Computed values

According to r²SCAN, an In atom (bonded to 5 O; 3.05 Å from the defect) at interstitial H (charge +1; as a hydroxyl; nearest metals Ga at 2.5 Å, Zn at 2.5 Å, Zn at 2.7 Å, Ga at 2.8 Å and Ga at 3.0 Å) in amorphous InGaZnO4 (remark: such values missed their lab check, which had only other elements; a learned potential made the glass; includes a lasting rearrangement of the glass) has a ¹¹⁵In quadrupole coupling C_Q (eQV_zz/h) of 120 MHz and an EFG asymmetry parameter η of 0.82.